At the r2SCAN level, InGa2AlSb4 (space group P-42m) (remark: without LO-TO splitting) shows a highest phonon wavenumber at q = 0 (without LO–TO splitting) of 310 cm^-1.

According to PET-OMAD-S (machine-learned potential), ordered LiMg0.5Zn0.5As (space group No. 115) has a compression modulus of 39 GPa.

At the OFR2 level, RbCsMgCl4 (space group No. 107) shows an electron effective mass m* of 0.41 m_e.

According to HSE06, YGa3N4 (space group No. 25) has a calculated band gap E_g of 2.6 eV.

According to PBEsol, LiC2HO2 (space group P-1) (+3% uniaxial strain along [100]) (remark: without LO-TO splitting) has a highest phonon wavenumber at q = 0 (without LO–TO splitting) of 3087 cm^-1.

According to r2SCAN, AsNO (space group No. 24) has a mean atomic volume of 15 Å^3/atom.

At the WC level, TaPt (space group P4/mmm) shows a DOS within ~0.2 eV of E_F of 0.565 states/eV per atom, a mean carrier speed at the Fermi energy of 6.282 10⁵ m/s, an arithmetic mean of the Voigt and Reuss shear moduli of 125.3 GPa, an aggregate Young's modulus Y (VRH) of 327.1 GPa, a C11 of 505.8 GPa and a C12 of 118.1 GPa.

According to r2SCAN, Rh2Cd3AuZn6 (space group No. 107) has a calculated density of 9.907 g/cc, a nearest-neighbor distance averaged over all atoms of 2.684 angstrom, a lattice parameter along the a axis of 4.413 angstrom, a unit-cell edge length c of 19.49 angstrom, a mean Au–neighbor distance (14 nearest neighbors) of 2.960 angstrom and a mean Cd–neighbor distance (14 nearest neighbors) of 2.991 angstrom.

At the HSE12s level, ordered TiPtSn0.5Si0.5 (space group No. 115) (at the lattice parameters of Ti2Pt2GeSi) shows a calculated direct gap E_g,dir of 1.439 eV.

According to HSE12s, SrTiNb2O8 (space group C2/m) has a calculated band gap E_g of 4.8 eV.

According to r²SCAN+D3(BJ), Ba2AlO3Br (space group P4/nmm) has a static ε_r of 14.

At the MACE-MPA-0 (machine-learned potential) level, Ga2Al5As4Sb3 (space group R3m) (remark: without LO-TO splitting) shows a highest phonon wavenumber at q = 0 (without LO–TO splitting) of 342 cm^-1.